crystal; case; method; remark; result
the aqueous cleavage of the Zr-N bond of Zr(OH)3-NH2 (a cluster model of the oxidised surface of a nitride of Zr) by OH⁻; 3 further explicit waters, etchant at 1 mol/L, hydrolysis; LC-ωPBE-D3(BJ)/SMD//B3LYP-D4; "this method missed its lab check; includes the metal's uptake of water; the metal may hold too few waters"; "free energy of the pre-reaction complex with respect to the isolated reactants at 25 °C -119.8 kJ/mol; Gibbs free energy of activation for Zr–N bond cleavage at 25 °C relative to the separated reactants -77.8 kJ/mol; relative free energy of the product complex (PC) at 25 °C, with the sum of the isolated reactants set to zero -106.3 kJ/mol"
the aqueous cleavage of the Zr-O bond of Zr(OH)2F-OZr(OH)3 (a cluster model of ZrO2) by HF2⁻; 3 further explicit waters, etchant at 1 mol/L, a path on which the metal first binds the new group; ωB97M-V/C-PCM//B3LYP-D4; "this method missed its lab check; includes the metal's uptake of water; the metal may hold too few waters; forms with a further bridge, which can be much lower, were left out"; "free energy of the pre-reaction complex with respect to the isolated reactants at 25 °C -88.0 kJ/mol; Gibbs free energy of the first transition state (Zr-F bond formation) relative to the separated reactants at 25 °C -84.2 kJ/mol; free energy of intermediate 1 (bond not yet cleaved, new ligand other than water bound to the metal) at 25 °C with respect to the separated reactants -178.4 kJ/mol; Gibbs free energy change ΔG on going from the separated reactants to the second TS (Zr–F bond formation) at 25 °C -127.5 kJ/mol; G_rel of intermediate 2 after coordination of a new non-water ligand to the metal and before bond cleavage (25 °C, reference: separated reactants) -218.2 kJ/mol; free energy of the third transition state (Zr-O bond breaking) with respect to the isolated reactants at 25 °C -147.8 kJ/mol"
the aqueous cleavage of the Si-N bond of Si(NH2)3-N(SiH3)2 (a cluster model of silicon nitride) by two HF; 3 further explicit waters, etchant at 1 mol/L, its parts already together, associative path; LC-ωPBE-D3(BJ)/SMD//B3LYP-D4; this method missed its lab check; "free energy of the pre-reaction complex with respect to the isolated reactants at 25 °C -13.4 kJ/mol; Gibbs free energy of the first transition state (Si-F bond formation) relative to the separated reactants at 25 °C -4.4 kJ/mol; free energy of intermediate 1 (adduct) at 25 °C with respect to the separated reactants -45.6 kJ/mol; relative Gibbs energy of TS2 (2 H transfers, 25 °C, separated reactants = 0) -34.4 kJ/mol; second-intermediate free energy referenced to the free reactants (adduct, 25 °C) -64.2 kJ/mol; relative Gibbs energy of the third transition state (Si-F bond formation, 25 °C, separated reactants = 0) -55.0 kJ/mol"
aqueous cleavage of the Ga-O bond of [Ga(OH)3-OSi(OH)3]⁻ (a cluster model of a silicate of Ga) by F⁻; 3 further explicit waters, etchant at 1 mol/L, a path on which the metal first binds the new group; ωB97M-V/C-PCM//B3LYP-D4; "this method missed its lab check; continuum solvation is poor at so high a charge; includes the metal's uptake of water; the metal may hold too few waters; forms with a further bridge, which can be much lower, were left out"; "free energy of the pre-reaction complex with respect to the isolated reactants at 25 °C 11.9 kJ/mol; Gibbs free energy of the first transition state (Ga-F bond formation) relative to the separated reactants at 25 °C 29.5 kJ/mol; Gibbs free energy of the intermediate (bond intact, new non-water ligand on the metal) relative to the separated reactants at 25 °C 26.3 kJ/mol; Gibbs free energy of TS2 (Ga–O bond cleavage) relative to the separated reactants at 25 °C 49.1 kJ/mol; relative free energy of the product complex (PC) at 25 °C, with the sum of the isolated reactants set to zero 40.4 kJ/mol"
the aqueous cleavage of the Si-N bond of Si(NH2)2(OH)-N(SiH3)2 (a cluster model of silicon nitride) by H3PO4; 3 further explicit waters, etchant at 1 mol/L, associative path; PBE0-D3(BJ)/SMD//B3LYP-D4; this method missed its lab check; "free energy of the pre-reaction complex with respect to the isolated reactants at 25 °C -13.7 kJ/mol; Gibbs free energy of the first transition state (Si-O bond formation) relative to the separated reactants at 25 °C -1.4 kJ/mol; free energy of intermediate 1 (adduct) at 25 °C with respect to the separated reactants -27.5 kJ/mol; G_rel of the 2nd TS (H transfer, 25 °C, reference: reactants at infinite separation) -2.5 kJ/mol; second-intermediate free energy referenced to the free reactants (adduct, 25 °C) -17.6 kJ/mol; free energy of the third transition state (Si-N bond breaking) with respect to the isolated reactants at 25 °C -11.2 kJ/mol"
Si(NH2)-NH + OH⁻ reaction (aq, Si–N cleavage, corner site of the Si4(NH)6 cage model of silicon nitride, other corners bearing H); 3 further explicit waters, etchant at 1 mol/L, associative path; ωB97M-V/C-PCM//B3LYP-D4; this method missed its lab check; "free energy of the pre-reaction complex with respect to the isolated reactants at 25 °C 28.7 kJ/mol; Gibbs free energy of the first transition state (Si-O bond formation) relative to the separated reactants at 25 °C 53.7 kJ/mol; ΔG(separated reactants → intermediate adduct) at 25 °C 27.7 kJ/mol; ΔG(separated reactants → TS2) for Si–N bond cleavage with transfer of hydrogen at 25 °C 43.1 kJ/mol; relative free energy of the product complex (PC) at 25 °C, with the sum of the isolated reactants set to zero -88.0 kJ/mol"
Hf–O bond cleavage in Hf(OH)3-OHf(OH)3 (a cluster model of HfO2) by HBr in aqueous solution; 3 further explicit waters, etchant at 1 mol/L, its parts already together, a path on which the metal first binds the new group; LC-ωPBE-D3(BJ)/SMD//B3LYP-D4; "this method missed its lab check; includes the metal's uptake of water; the metal may hold too few waters; forms with a further bridge, which can be much lower, were left out"; "free energy of the pre-reaction complex with respect to the isolated reactants at 25 °C -110.1 kJ/mol; Gibbs free energy of the first transition state (Hf-Br bond formation) relative to the separated reactants at 25 °C -86.4 kJ/mol; Gibbs free energy of the intermediate (bond intact, new non-water ligand on the metal) relative to the separated reactants at 25 °C -133.2 kJ/mol; Gibbs free energy of TS2 (Hf–O bond cleavage) relative to the separated reactants at 25 °C -75.5 kJ/mol; relative free energy of the product complex (PC) at 25 °C, with the sum of the isolated reactants set to zero -94.2 kJ/mol"
In–O bond cleavage in InF2(H2O)-OIn(OH)2(H2O) (a cluster model of In2O3) by HF2⁻ in aqueous solution; 3 further explicit waters, etchant at 1 mol/L, a path on which the metal first binds the new group; r2SCAN-D4/SMD//B3LYP-D4; "this method missed its lab check; includes the metal's uptake of water; the metal may hold too few waters; forms with a further bridge, which can be much lower, were left out"; "free energy of the pre-reaction complex with respect to the isolated reactants at 25 °C -75.1 kJ/mol; Gibbs free energy of the first transition state (In-F bond formation) relative to the separated reactants at 25 °C -62.5 kJ/mol; free energy of intermediate 1 (bond not yet cleaved, new ligand other than water bound to the metal) at 25 °C with respect to the separated reactants -111.4 kJ/mol; Gibbs free energy change ΔG on going from the separated reactants to the second TS (In–F bond formation) at 25 °C -69.9 kJ/mol; G_rel of intermediate 2 after coordination of a new non-water ligand to the metal and before bond cleavage (25 °C, reference: separated reactants) -113.5 kJ/mol; free energy of the third transition state (In-O bond breaking) with respect to the isolated reactants at 25 °C -68.1 kJ/mol"
aqueous-phase scission of the tin–oxygen bond in Sn(OH)3-OSn(OH)3 (a molecular model for SnO2) by the Cl⁻ ion; 3 further explicit waters, etchant at 1 mol/L, a path on which the metal first binds the new group; r2SCAN-D4/SMD//B3LYP-D4; "this method missed its lab check; includes the metal's uptake of water; the metal may hold too few waters; forms with a further bridge, which can be much lower, were left out"; "free energy of the pre-reaction complex with respect to the isolated reactants at 25 °C -93.7 kJ/mol; Gibbs free energy of the first transition state (Sn-Cl bond formation) relative to the separated reactants at 25 °C -71.9 kJ/mol; Gibbs free energy of the intermediate (bond intact, new non-water ligand on the metal) relative to the separated reactants at 25 °C -125.3 kJ/mol; Gibbs free energy of TS2 (Sn–O bond cleavage) relative to the separated reactants at 25 °C -79.0 kJ/mol; relative free energy of the product complex (PC) at 25 °C, with the sum of the isolated reactants set to zero -85.1 kJ/mol"
aqueous-phase scission of the silicon–oxygen bond in Si(OSiH3)3-OSiH3 (a molecular model for SiO2) by the F⁻ ion; 3 further explicit waters, etchant at 1 mol/L, associative path; PBE0-D3(BJ)/SMD//B3LYP-D4; this method missed its lab check; "free energy of the pre-reaction complex with respect to the isolated reactants at 25 °C 46.7 kJ/mol; ΔG(separated reactants → intermediate adduct) at 25 °C 37.8 kJ/mol; Gibbs free energy of TS2 (Si–O bond cleavage) relative to the separated reactants at 25 °C 85.6 kJ/mol; relative free energy of the product complex (PC) at 25 °C, with the sum of the isolated reactants set to zero 45.0 kJ/mol"
Si–O bond cleavage in SiF3-OSiH3 (a cluster model of SiO2) by H2SO4 in aqueous solution; 3 further explicit waters, etchant at 1 mol/L, its parts already together, associative path; PBE0-D3(BJ)/SMD//B3LYP-D4; this method missed its lab check; "free energy of the pre-reaction complex with respect to the isolated reactants at 25 °C 36.7 kJ/mol; free energy of intermediate 1 (adduct) at 25 °C with respect to the separated reactants 44.8 kJ/mol; second-intermediate free energy referenced to the free reactants (adduct, 25 °C) 63.5 kJ/mol; free energy of the third transition state (Si-O bond breaking) with respect to the isolated reactants at 25 °C 68.4 kJ/mol; relative free energy of the product complex (PC) at 25 °C, with the sum of the isolated reactants set to zero 56.3 kJ/mol"
wet-etch step in which aqueous HF2⁻ breaks the Si-H bond of SiGe (modeled as the cluster Si(GeH3)2(SiH3)-H); 3 further explicit waters, etchant at 1 mol/L, associative path; ωB97M-V/C-PCM//B3LYP-D4; this method missed its lab check; "free energy of the pre-reaction complex with respect to the isolated reactants at 25 °C 44.2 kJ/mol; ΔG(separated reactants → TS1) for Si-F formation with 2 H transfers at 25 °C 65.4 kJ/mol; ΔG(separated reactants → intermediate adduct) at 25 °C 56.1 kJ/mol; ΔG‡ of TS2 (Si–H scission with H transfer, 25 °C) measured from the separated reactants 89.9 kJ/mol; relative free energy of the product complex (PC) at 25 °C, with the sum of the isolated reactants set to zero -36.1 kJ/mol"
aqueous-phase attack of the OH⁻ ion that cleaves the Si–N bond of Si(NH2)2F-NHSiH3 (a cluster representing silicon nitride); no further explicit waters, etchant at 1 mol/L, associative path; LC-ωPBE-D3(BJ)/SMD//B3LYP-D4; "this method missed its lab check; with so few waters the separated reactants lie too high, so the etchant seems too reactive"; "free energy of the pre-reaction complex with respect to the isolated reactants at 25 °C 9.3 kJ/mol; Gibbs free energy of the first transition state (Si-O bond formation) relative to the separated reactants at 25 °C 39.0 kJ/mol; ΔG(separated reactants → intermediate adduct) at 25 °C -38.4 kJ/mol; ΔG(separated reactants → TS2) for Si–N bond cleavage with transfer of hydrogen at 25 °C 39.3 kJ/mol; relative free energy of the product complex (PC) at 25 °C, with the sum of the isolated reactants set to zero -48.0 kJ/mol"
aqueous-phase H2O2 oxidation of the Si(SiH3)F2-SiH3 cluster model of Si at its Si-Si bond; 3 further explicit waters, etchant at 1 mol/L, multistep oxidation; ωB97M-V/C-PCM//B3LYP-D4; this method missed its lab check; "free energy of the pre-reaction complex with respect to the isolated reactants at 25 °C 24.2 kJ/mol; free energy of TS1 (Si–O formation with H transfer) relative to the isolated reactants at 25 °C 42.8 kJ/mol; ΔG(separated reactants → intermediate adduct) at 25 °C 47.7 kJ/mol; TS2 free energy relative to the sum of the isolated reactants (Si-O forms as Si-Si and O-O break with H transfer, T = 25 °C) 75.2 kJ/mol; relative free energy of the product complex (PC) at 25 °C, with the sum of the isolated reactants set to zero -530.1 kJ/mol"
aqueous cleavage of the Si-Si bond of SiH2-SiH2 in the ring SiH2(SiH2)4 (a cluster model of amorphous silicon) by F⁻; 3 further explicit waters, etchant at 1 mol/L, associative path; DLPNO-CCSD(T)/CBS//B3LYP-D4 plus ωB97M-V/SMD solvation; this method missed its lab check; "free energy of the pre-reaction complex with respect to the isolated reactants at 25 °C 21.5 kJ/mol; Gibbs free energy of the first transition state (Si-F bond formation) relative to the separated reactants at 25 °C 63.8 kJ/mol; free energy of intermediate 1 (adduct) at 25 °C with respect to the separated reactants 55.5 kJ/mol; G(INT2) − G(separated reactants) at 25 °C (bond broken, new group on the center) 81.8 kJ/mol; ΔG(INT3) vs. separated reactants (bond broken, new group on the center, 25 °C) 81.4 kJ/mol; ΔG(isolated reactants → H-transfer TS4) at 25 °C 95.4 kJ/mol"
Ge–Si bond cleavage in Ge(SiH3)(OH)2-SiH3 (a cluster model of SiGe) by HF2⁻ in aqueous solution; 1 further explicit water, etchant at 1 mol/L, associative path; PBE0-D3(BJ)/SMD//B3LYP-D4; "this method missed its lab check; with so few waters the separated reactants lie too high, so the etchant seems too reactive"; "free energy of the pre-reaction complex with respect to the isolated reactants at 25 °C 11.5 kJ/mol; Gibbs free energy of the first transition state (Ge-F bond formation) relative to the separated reactants at 25 °C 55.4 kJ/mol; free energy of intermediate 1 (adduct) at 25 °C with respect to the separated reactants 40.6 kJ/mol; G(INT2) − G(separated reactants) at 25 °C (bond broken, new group on the center) 119.7 kJ/mol; TS3 Gibbs energy vs. free reactants (3 H transfers, 25 °C) 123.9 kJ/mol; relative free energy of the product complex (PC) at 25 °C, with the sum of the isolated reactants set to zero -9.4 kJ/mol"
attack of HF(aq) that breaks the Si–N bond of Si(NHSiH3)2(OH)-NHSiH3 (a cluster representing silicon nitride); 3 further explicit waters, etchant at 1 mol/L, associative path; DLPNO-CCSD(T)/CBS//B3LYP-D4 plus ωB97M-V/SMD solvation; this method missed its lab check; "free energy of the pre-reaction complex with respect to the isolated reactants at 25 °C 37.2 kJ/mol; Gibbs free energy of the first transition state (Si-F bond formation) relative to the separated reactants at 25 °C 52.6 kJ/mol; free energy of intermediate 1 (adduct) at 25 °C with respect to the separated reactants -6.6 kJ/mol; second-intermediate free energy referenced to the free reactants (adduct, 25 °C) -4.2 kJ/mol; Gibbs free energy of TS2 (Si–N bond cleavage) relative to the separated reactants at 25 °C 4.7 kJ/mol; relative free energy of the product complex (PC) at 25 °C, with the sum of the isolated reactants set to zero -24.8 kJ/mol"
the aqueous cleavage of the Ge-Si bond of GeH2(SiH3)-SiH3 (a cluster model of SiGe) by HF; 3 further explicit waters, etchant at 1 mol/L, direct path with no adduct; ωB97M-V/C-PCM//B3LYP-D4; this method missed its lab check; "free energy of the pre-reaction complex with respect to the isolated reactants at 25 °C 38.7 kJ/mol; Gibbs energy of the transition state relative to the separated reactants (Ge-F forms, Ge-O forms, Ge-Si breaks and H transfer, 25 °C) 182.8 kJ/mol; relative free energy of the product complex (PC) at 25 °C, with the sum of the isolated reactants set to zero 22.0 kJ/mol"
Si–H bond-breaking reaction of silicon with HF in aqueous media (cluster model: Si(SiH3)2(OH)–H); 3 further explicit waters, etchant at 1 mol/L, associative path; ωB97M-V/C-PCM//B3LYP-D4; this method missed its lab check; "free energy of the pre-reaction complex with respect to the isolated reactants at 25 °C 22.1 kJ/mol; ΔG(separated reactants → intermediate adduct) at 25 °C 69.3 kJ/mol; ΔG‡ of TS2 (Si–H scission with H transfer, 25 °C) measured from the separated reactants 70.5 kJ/mol; relative free energy of the product complex (PC) at 25 °C, with the sum of the isolated reactants set to zero -71.5 kJ/mol"
aqueous-phase rupture of the Si–O linkage in Si(OSiH3)F2-OSiH3, a cluster mimicking SiO2, by HF2⁻ in the presence of NH4⁺; 3 further explicit waters, etchant at 1 mol/L, its parts already together, associative path; LC-ωPBE-D3(BJ)/SMD//B3LYP-D4; this method missed its lab check; "free energy of the pre-reaction complex with respect to the isolated reactants at 25 °C 25.2 kJ/mol; Gibbs free energy of the first transition state (Si-F bond formation) relative to the separated reactants at 25 °C 29.4 kJ/mol; free energy of intermediate 1 (adduct) at 25 °C with respect to the separated reactants 11.5 kJ/mol; G(TS2) − G(separated reactants) at 25 °C (TS2: Si–F formation + 3 H transfers) 36.9 kJ/mol; second-intermediate free energy referenced to the free reactants (adduct, 25 °C) 3.7 kJ/mol; free energy of the third transition state (Si-O bond breaking) with respect to the isolated reactants at 25 °C 22.5 kJ/mol"
Si–O bond cleavage in Si(OH)3-OSiH3 (a cluster model of SiO2) by HF in aqueous solution; 2 further explicit waters, etchant at 1 mol/L, associative path; PBE0-D3(BJ)/SMD//B3LYP-D4; this method missed its lab check; "free energy of the pre-reaction complex with respect to the isolated reactants at 25 °C 16.4 kJ/mol; ΔG(separated reactants → TS1) for Si-F formation with 2 H transfers at 25 °C 63.3 kJ/mol; free energy of intermediate 1 (adduct) at 25 °C with respect to the separated reactants 51.4 kJ/mol; second-intermediate free energy referenced to the free reactants (adduct, 25 °C) 43.5 kJ/mol; relative free energy of the product complex (PC) at 25 °C, with the sum of the isolated reactants set to zero 11.5 kJ/mol"
reaction of the silicon oxynitride model cluster Si(OSiH3)2(NH2)-NHSiH3 with H3PO4 in water to break the Si–N bond; 3 further explicit waters, etchant at 1 mol/L, associative path; ωB97M-V/C-PCM//B3LYP-D4; this method missed its lab check; "free energy of the pre-reaction complex with respect to the isolated reactants at 25 °C 9.9 kJ/mol; Gibbs free energy of the first transition state (Si-O bond formation) relative to the separated reactants at 25 °C 21.3 kJ/mol; free energy of intermediate 1 (adduct) at 25 °C with respect to the separated reactants -8.3 kJ/mol; relative Gibbs energy of TS2 (2 H transfers, 25 °C, separated reactants = 0) 27.5 kJ/mol; second-intermediate free energy referenced to the free reactants (adduct, 25 °C) -12.3 kJ/mol; free energy of the third transition state (Si-N bond breaking) with respect to the isolated reactants at 25 °C 4.0 kJ/mol"
Al–Sb bond cleavage in Al(OH)2(H2O)-SbH2 (a cluster model of AlSb) by HBr in aqueous solution; 3 further explicit waters, etchant at 1 mol/L, its parts already together, a path on which the metal first binds the new group; ωB97M-V/SMD//B3LYP-D4; "this method missed its lab check; includes the metal's uptake of water; the metal may hold too few waters"; "free energy of the pre-reaction complex with respect to the isolated reactants at 25 °C -15.7 kJ/mol; Gibbs free energy of the first transition state (Al-Br bond formation) relative to the separated reactants at 25 °C -6.9 kJ/mol; free energy of intermediate 1 (bond not yet cleaved, new ligand other than water bound to the metal) at 25 °C with respect to the separated reactants -10.2 kJ/mol; Gibbs free energy of TS2 (Al–Sb bond cleavage) relative to the separated reactants at 25 °C 23.7 kJ/mol; Gibbs energy of the second intermediate relative to the separated reactants (with the bond broken and a new group other than water on the metal, 25 °C) -8.0 kJ/mol; ΔG(separated reactants → H-transfer TS3) at 25 °C -6.6 kJ/mol"
aqueous cleavage of the In-O bond of In(OH)2(H2O)-OSn(OH)3 (a cluster model of an oxide of In, Ga, Zn or Sn, such as IGZO or ITO) by oxalic acid; 3 further explicit waters, etchant at 1 mol/L, a path on which the metal first binds the new group; ωB97M-V/SMD//B3LYP-D4; "this method missed its lab check; includes the metal's uptake of water; the metal may hold too few waters; forms with a further bridge, which can be much lower, were left out"; "free energy of the pre-reaction complex with respect to the isolated reactants at 25 °C -6.3 kJ/mol; Gibbs free energy of the first transition state (In-O bond formation) relative to the separated reactants at 25 °C 30.2 kJ/mol; free energy of intermediate 1 (bond not yet cleaved, new ligand other than water bound to the metal) at 25 °C with respect to the separated reactants -56.4 kJ/mol; G_rel of intermediate 2 after coordination of a new non-water ligand to the metal and before bond cleavage (25 °C, reference: separated reactants) -84.1 kJ/mol; free energy of the third transition state (In-O bond breaking) with respect to the isolated reactants at 25 °C -28.6 kJ/mol; relative free energy of the product complex (PC) at 25 °C, with the sum of the isolated reactants set to zero -34.5 kJ/mol"